{"compound": "gas-phase protolysis NbCp(CO)4 + HI → NbI(CO)4 + CpH", "method": "ωB97X-D3(BJ)", "reaction entropy at 298 K and 1 bar [J/(mol K)]": 25.2, "zero-point contribution to the reaction enthalpy [kJ/mol]": 9.0}
{"compound": "the gas-phase ligand exchange SiH2I2 + SiCl4 → SiHClI2 + SiHCl3", "method": "ωB97X-D3(BJ)", "reaction entropy at 298 K and 1 bar [J/(mol K)]": 19.2, "zero-point contribution to the reaction enthalpy [kJ/mol]": 1.3}